Calculated properties

Sn2RuMg (space group Cmcm); DFT-r2SCAN; mean Bader charge on magnesium atoms 1.56 e; mean Bader charge on ruthenium atoms -1.31 e; mean Bader charge on tin atoms -0.12 e